Calculated properties

Formula; Symmetry; Theory; Elastic constant C11 [GPa]; Elastic constant C12 [GPa]; Elastic constant C13 [GPa]; Elastic constant C33 [GPa]; Elastic constant C44 [GPa]
NiPtGe3; P3m1; PET-OMat-S (machine-learned potential); 120.9; 107.2; 78.47; 107.6; -13.51
NiWGe; P4/nmm; MACE-MPA-0 (machine-learned potential); 227.0; 262.1; 142.7; 309.8; 56.90